According to DFT-HSE06, an O vacancy with added S near the interface of amorphous Al2O3 on amorphous InGaZnO4 (2.0 Å into the amorphous Al2O3 from interface 1) (remark: one site in one model; this method missed its lab check) has a Fermi level above the amorphous InGaZnO₄ VBM at which charge states +2 and 0 have equal formation energy of 2.14 eV.
According to TASK, O vacancy with added S near the amorphous SiO₂/amorphous InGaZnO₄ interface (model 2) (at a depth of 1.2 Å in amorphous InGaZnO₄ from interface 1) (remark: one site in one model; the glass itself may hold the carrier; includes a wider rearrangement of the stack; its depth differs with its charge; the same calculation in HSE06 missed its lab check) has a Fermi level above the amorphous InGaZnO₄ VBM at which charge states +2 and 0 have equal formation energy of 0.29 eV.